Calculated properties

- clean TiN (100) facet, Mo(CO)6 adsorbed on a full inhibitor layer of benzenethiol (bound by PhSH → C6H5S* + ½ H2; 2.8 per nm²), 1.78 nm² periodic slab model: rev-vdW-DF2//r²SCAN+rVV10 (remark: not checked against measurements; its electronic state is in doubt) molecular adsorption energy (negative if bound) -0.42 eV
- bare (110) face of tungsten, Mo(CO)6 adsorbed on a full inhibitor layer of aniline (bound by aniline → C6H6N* + ½ H2; 2.7 per nm²), 1.48 nm² periodic slab model: r²SCAN+rVV10 (remark: not checked against measurements) molecular adsorption energy (negative if bound) -0.63 eV
- bare (0001) face of ruthenium, tricarbonyl(trimethylenemethane)ruthenium adsorbed on a full inhibitor layer of 1-octanethiol (bound by OctSH → C8H17S* + ½ H2; 5.7 per nm²), less one molecule per cell,, 1.57 nm² periodic slab model: rev-vdW-DF2//r²SCAN+rVV10 (remark: not checked against measurements; the reference layer relaxed to a lower form) molecular adsorption energy (negative if bound) -0.28 eV